First-principles data

W3Te5Se in No. 8 by r2SCAN+rVV10 → average nearest-neighbor distance at the 3-coordinate Se site 2.536 Å
Al2Se2ClBr in No. 8 by HSE06+D3 → average nearest-neighbor distance at the 3-coordinate Se site 2.432 Å
Hf3TiSe8 in C2/m by r²SCAN → average nearest-neighbor distance at the 3-coordinate Se site 2.633 Å